At the r²SCAN+rVV10 with HSE06 band edges level, the TiSe2/single-layer Bi2Se3 junction (remark: this method failed a lab check: a barrier's change between two contacts, against spectra) shows a hole barrier of 0.922 eV.

According to r²SCAN+rVV10 with HSE06 band edges, Pnma NiGe(001) on Cmc21 Bi2SiO5(100) (remark: this method failed a lab check: a barrier's change between two metals on one substrate) has a hole barrier of 2.43 eV.

According to r²SCAN with HSE06 band edges, the a-HfO2/crystalline NbZrN2 interface, with 7 interfacial O atoms per nm² (remark: a learned potential made the glass; doubtful) has a hole barrier of 3.194 eV.

According to r²SCAN with HSE06 band edges, the a-Al2O3/Lu3Cd interface (remark: a learned potential made the glass; doubtful) has a hole barrier of 4.918 eV.

According to r²SCAN with HSE06 band edges, the a-HfO2/FeHf interface (remark: a learned potential made the glass; doubtful) has a hole barrier of 4.236 eV.

At the r²SCAN with HSE06 band edges level, HfTi on amorphous ZrO2 (remark: a learned potential made the glass; doubtful) shows a hole barrier of 4.224 eV.

According to r²SCAN with HSE06 band edges, the a-ZrO2/crystalline PtTc interface, with 2 interfacial O atoms per nm² (remark: a learned potential made the glass; doubtful) has a hole barrier of 2.963 eV.

According to r²SCAN with HSE06 band edges, the a-Al2O3/PtTl interface (remark: a learned potential made the glass; doubtful) has a hole barrier of 4.145 eV.

According to r²SCAN with hybrid band edges, amorphous Al0.9Mg0.1O1.24N0.14 on GaN (remark: a learned potential made the glass) has a hole barrier of 1.16 eV.

According to r²SCAN+rVV10 with HSE06 band edges, monolayer Bi2Se3 on 1T-TaSe2 (remark: this method failed a lab check: a barrier's change between two contacts, against spectra) has a hole barrier of 1.316 eV.

According to r²SCAN with hybrid band edges, a-Zn0.8Tm0.2O0.94N0.1 deposited on GaN (remark: a learned potential made the glass; 4f levels left out) has a hole barrier of 0.13 eV.

At the r²SCAN with HSE06 band edges level, the a-ZrO2/Zr3Nb interface (remark: a learned potential made the glass; doubtful) shows a hole barrier of 4.11 eV.